r²SCAN+rVV10 predicts that ScBO2Se in Cmc2_1 has a formation energy per atom of -2.55 eV/atom.
r²SCAN+U predicts that CeVO4F in Pnma has a formation energy per atom of -3.12 eV/atom.
r²SCAN+rVV10 gives SnGaNi in F-43m a volume of 17.0 Å^3/atom.
strained cells' levels (r²SCAN, without spin-orbit coupling) gives β-KSiH3 a deformation potential constant E1 for electrons of 2.1 eV.